DFT results

As3≡Ga• dangling bond near the Al2O3/In0.5Ga0.5As(110) interface, 1.2 Å into the In0.5Ga0.5As from interface 1, the upper (110) face of In0.5Ga0.5As against Al2O3, total charge +1, reaction: Ga-H + H in a bond of the channel → bare Ga + H2 | HSE06 (remark: one path at one site in one model; the bonds that change differ from those named; the reactants have a lower arrangement; not checked against measurements) | Ea (forward) 0.75 eV | EFS − EIS -0.51 eV
O vacancy near the interface of SiO2 on the (0001) and (000-1) faces of 4H-SiC, 5.2 Å into the amorphous SiO2 from interface 1, the Si face, (0001), of 4H-SiC against SiO2, total charge +1, reaction: Si-H-Si → Si-Si + H on a nearby anion | r²SCAN (remark: one path at one site in one model; not checked against measurements) | Ea (forward) 2.48 eV
O vacancy near the interface of Al-doped HfO2/SiO2 on Si(001), 0.8 Å into the amorphous SiO2 from interface 2, the first interface of SiO2 with HfO2, total charge +1, reaction: among the atoms of Si-H-Si, a step that breaks Si-H, O-Si and Hf-O and forms Si-Si, O-Hf, O-Hf, O-H, O-Hf and O-Al | HSE06 (remark: one path at one site in one model; a more direct path may be much lower; an end point may not be fully relaxed; may include a change elsewhere in the stack; the start differs between HSE06 and r2SCAN; not checked against measurements) | Ea (forward) 2.85 eV
SiO2/Si(001), Si dangling bond (backed by three Si, a centre of the Pb family) near the interface, 0.9 Å into the Si from interface 1, total charge 0, reaction: Si-H + H′2 → Si-H′ + HH′ | HSE06 (remark: one path at one site in one model; this method missed its lab check) | Ea (forward) 2.66 eV | reverse activation energy 2.52 eV | EFS − EIS 0.14 eV
N_3≡Si• centre close to the SiO2/Si3N4 interface, 6.8 Å into the amorphous Si3N4 from interface 1, total charge 0, reaction: Si-H → bare Si + H on a nearby anion | r²SCAN (remark: one path at one site in one model; not checked against measurements) | Ea (forward) 2.63 eV | reverse activation energy 0.64 eV | EFS − EIS 1.99 eV
threefold-coordinated Si atom bonded to two Si and one O, close to the HfO2/Si(001) interface, 0.6 Å into the Si from interface 2, the lower (001) face of Si against HfO2, total charge 0, reaction: among the atoms of Si• + HF, a step that breaks Hf-F and O-Hf and forms Si-F | RPBE (remark: one path at one site in one model; a more direct path may be much lower; the reactants have a lower arrangement; not checked against measurements) | Ea (forward) 0.47 eV
oxygen vacancy near the GeO2/Ge(001) interface, 5.1 Å into the amorphous GeO2 from interface 2, total charge 0, reaction: Ge-Ge + a free H atom → Ge• + H-Ge, or a bridge of H | r²SCAN (remark: one path at one site in one model; the start was held apart, and is no minimum; a doubtful saddle; may include a change elsewhere in the stack; no saddle lies above both ends; not checked against measurements) | Ea (forward) 0.00 eV
a regular Zn-O bond near the interface of amorphous HfO2 on amorphous InGaZn4O7, 1.9 Å into the amorphous InGaZn4O7 from interface 2, total charge 0, reaction: Zn-O + H2O → Zn-OH + H-O | HISS (remark: one path at one site in one model; the top is that of the reactants' approach, before the bond breaks; not checked against measurements) | Ea (forward) 0.83 eV | reverse activation energy 0.37 eV
an O dangling bond (backed by one Al) near the interface of amorphous Al2O3 on monolayer WSe2, 1.1 Å into the amorphous Al2O3 from interface 2, total charge 0, reaction: O-H → bare O + H on a nearby anion | r2SCAN+rVV10 (remark: one path at one site in one model; not checked against measurements) | Ea (forward) 0.93 eV | reverse activation energy 0.13 eV | EFS − EIS 0.80 eV
near-interface Ge dangling bond with two Si and one Ge back-bonds at SiO2 on strain-relaxed Si0.5Ge0.5(001), 0.5 Å into the Si0.5Ge0.5 from interface 2, total charge 0, reaction: Ge-H + NH3 → Ge-NH2 + H2 | r2SCAN+rVV10 (remark: one path at one site in one model; an end point may not be fully relaxed; the path dips below its start; not checked against measurements) | Ea (forward) 1.45 eV | EFS − EIS 1.20 eV
C dangling bond back-bonded to three Si atoms near the Al2O3/4H-SiC(0001) interface, 0.9 Å into the 4H-SiC from interface 2, the C face, (000-1), of 4H-SiC against Al2O3, total charge 0, reaction: C-H + H′2 → C-H′ + HH′ | HSE06 (remark: one path at one site in one model; more than one step, with one saddle converged; this method missed its lab check) | Ea (forward) 1.51 eV | reverse activation energy 1.51 eV
silicon dangling bond backed by one germanium, one oxygen and one silicon atom near the interface of HfO2/SiO2 on Si0.75Ge0.25(001) strained to the silicon lattice, 0.6 Å into the Si0.75Ge0.25 from interface 1, the upper (001) face of Si0.75Ge0.25 against SiO2, total charge 0, reaction: Si-F → bare Si + F in a nearby bond | RPBE (remark: one path at one site in one model; the bonds that change differ from those named; a higher saddle may be missing; more than one step, with one saddle converged; not checked against measurements) | Ea (forward) 2.87 eV | reverse activation energy 0.65 eV